crystal & symmetry & case & functional & remark & result \\
\hline
amorphous indium-gallium oxide (3:1 In:Ga) & - & Ga atom (neighbours O at 1.81, 1.85, 1.86 and 1.86 Å; nearest metal Ga at 3.15 Å; 3.82 Å from the defect) at an O vacancy (charge +2; the missing O was bonded to 3 In and 1 Ga; nearest metals In at 2.4 Å, In at 2.4 Å, In at 2.7 Å, Ga at 3.0 Å and Ga at 3.5 Å) & r2SCAN ΔSCF & not checked against measurements; a learned potential made the glass; includes a lasting rearrangement of the glass; without the cell's charged background, about 0.2 eV higher per unit of positive charge & Ga 2p BE shift vs. mean Ga BE of the defect-free film -0.62 eV \\
amorphous Si3N4 with 4.3×10¹⁴ cm⁻² NH2 and 4.3×10¹⁴ cm⁻² NH & - & reaction nPrCOOH → C4H7O2* + H* (by O-H scission, opening one of the surface's Si-N bonds; nPrCOOH = butanoic acid), 1.16 nm² cell & r2SCAN+rVV10 & not checked against measurements; its edge-sharing tetrahedra may be unusually reactive; one patch of a glass that a learned potential made; the slab has a lower form & ΔE, separated reactants → adsorbed products -1.18 eV \\
coincidence interface of Ir(111) with N-terminated wurtzite AlN(000-1) & - & matched at 4:3 surface cells, rotated by 30°, AlN strained by 1% and 1% & PBEsol & the same calculation in r2SCAN missed its lab check; an idealized interface & W_adh 3.33 J m-2; work of separation, with each side retaining its own interfacial atoms 4.57 J m-2 \\
Si–Si bond rupture in aqueous medium with HF2⁻ as the etching species (silicon represented by the cluster SiH2(OH)–Si(OH)3) & - & 3 further explicit waters, etchant at 1 mol/L, associative path & ωB97M-V/SMD//B3LYP-D4 & this method missed its lab check; B3LYP-D4 and ωB97M-V disagree, so the saddle may be misplaced & gas-phase electronic contribution to ΔG‡ at 25 °C -74.0 kJ mol⁻¹; implicit solvation term in ΔG‡ (25 °C) 65.8 kJ mol⁻¹; zero-point correction to the Gibbs free energy barrier at 25 °C 23.2 kJ mol⁻¹; thermal correction to ΔH‡ at 25 °C (ZPE not included) -3.4 kJ mol⁻¹; entropy correction (-TΔS) to the Gibbs activation energy at 25 °C 61.3 kJ mol⁻¹ \\
interstitial F at the (112)[1-10] symmetric tilt grain boundary in C11b MoSi2 & - & 1.22 solute atoms per nm² & PBEsol + Landauer transport & the same calculation in r2SCAN missed its lab check on pure metals' clean boundaries; may not be converged; sensitive to the cell, as the crystal has few channels & solute-induced increase in specific grain boundary resistance -5.5 fΩ m²; AR 8.13 fΩ m²; electron reflection coefficient R (mean) 54.0 %; specific Landauer conductance (per unit area) 0.06640 ×10¹⁵ S/m² \\
unsaturated bond on a Si atom bonded to three other Si atoms, close to the interface of Si2N2O on Si(001) & - & 1.0 Å into the Si from interface 2, total charge 0, reaction: Si-H + H′2 → Si-H′ + HH′ & RPBE + transition-state theory with a kT/h prefactor & one path at one site in one model; the same calculation in HSE06 missed its lab check & log10 of the forward rate constant (s⁻¹) from the ZPE-corrected barrier at 125 °C -8.4; log10 of the forward rate constant (s⁻¹) from the ZPE-corrected barrier at 400 °C 0.5; log10 k_r (s⁻¹, ZPE-corrected, T = 125 °C) -8.4; log10 k_r (s⁻¹, ZPE-corrected, T = 400 °C) 0.6 \\
F_i in a-Ga2O3 & - & at a site where it rests at charge -1 as a fluoride ion, with F bonded to Ga at 1.83 Å, Ga at 2.23 Å, Fermi level at the conduction band minimum, against ½F2 & r2SCAN & a learned potential made the glass; not checked against measurements; one site in one model & charged-state formation energy (q = -1) -3.96 eV \\
amorphous InGaZnO4 generated with a cooling rate of 270 K/ps & - & In atom (bonded to 5 O and 1 H; to 6 O without the defect; 1.88 Å from the defect) at an O vacancy holding two H (charge 0; as two H on metals; the missing O was bonded to 1 In, 1 Ga and 2 Zn; nearest metals Ga at 1.8 Å, Zn at 2.0 Å, In at 2.2 Å, Zn at 2.3 Å and In at 3.6 Å) & r2SCAN & such values missed their lab check, which had only other elements; a learned potential made the glass & ¹¹⁵In nuclear quadrupole coupling constant (C_Q) -93 MHz; EFG tensor asymmetry 0.79 \\
Hf0.5Zr0.5O2:Ba (3.12 cat%) in the monoclinic P21/c phase with compensating V_O on 1.56% of sites & - & clamped to the polar phase's (001) plane at +1% biaxial strain, in its own lowest orientation, one quasi-random Zr16Hf15BaO63 cell & r2SCAN+rVV10 & - & average volume per cation 35.07 Å^3; mean in-plane stress (tensile positive) 3.3 GPa \\
boron monoarsenide & F-43m & slip by 1/6[11-2] on the (111) plane, in the glide set, under 2% tensile biaxial strain in the plane & LDA on r2SCAN geometries & not checked against measurements & γ_us (normal relaxation only) 2253 mJ/m²; GSFE at full slip (normal relaxation only) 76.6 mJ/m² \\
gas-phase dissociation SbH2(tBu)⁻ → SbH(tBu)⁻ + H & - & - & ωB97M-V//ωB97X-D3(BJ) & not checked against measurements; the ion is at best metastable & dissociation energy at 0 K 1.02 eV \\
H-passivated Si(100)-2×1 with each dimer atom bonded to one H & - & aniline adsorbed, 1.18 nm² cell & ωB97M-V//r2SCAN+rVV10 & not checked against measurements & non-dissociative adsorption energy (negative if bound) -0.46 eV \\
α-aluminum(III) oxide & - & N_O–C_O center, charge 0, spin 1/2, about C1 symmetry, nucleus: C with 1 N at 1.54 Å and 3 Al at 1.94 to 2.04 Å, part of the defect and with the most spin & r2SCAN on HSE06 geometries & in a test radical the isotropic part was over 25% off the all-electron value & isotropic HFCC for ¹³C 101 MHz; b(¹³C) (where A∥ = a + 2b) 63.6 MHz \\
otherwise H-covered 4H-SiC(000-1) with bilayer steps & - & reaction CH3* + H* → CH2* + H2(g) (elimination from an adsorbed fragment; the group's H leaves with the other site's H, and its C atom bonds to that site) at an atom of a step's edge and the lower terrace's nearest (Si-CH3 and C-H), 2.62 nm² cell & r2SCAN+rVV10 & not checked against measurements & energy change of reaction, final state = separated products 2.63 eV; ΔE(ads. products), pre-desorption reaction energy 2.59 eV; desorption energy of the volatile product 0.04 eV \\
gaseous BMe2I & - & name: iododimethylborane & ωB97X-D3(BJ) & - & distance from the boron centre to a ligand carbon atom 1.560 Å; B–I distance 2.146 Å; ∠C–B–C 124 degrees; C–B–I angle 118 degrees \\
bare AlN(11-20) & - & neutral In atom on Al's site, 1.07 nm² cell & HSE06-D3(BJ)//r2SCAN+rVV10 & r2SCAN+rVV10 missed its lab check & segregation energy from the fifth atomic layer to the top atomic layer (negative if favourable) -0.65 eV; segregation energy from the fifth atomic layer to the second atomic layer (negative if favourable) -0.02 eV; segregation energy from the fifth atomic layer to the third atomic layer (negative if favourable) -0.11 eV; segregation energy from the fifth atomic layer to the fourth atomic layer (negative if favourable) 0.03 eV \\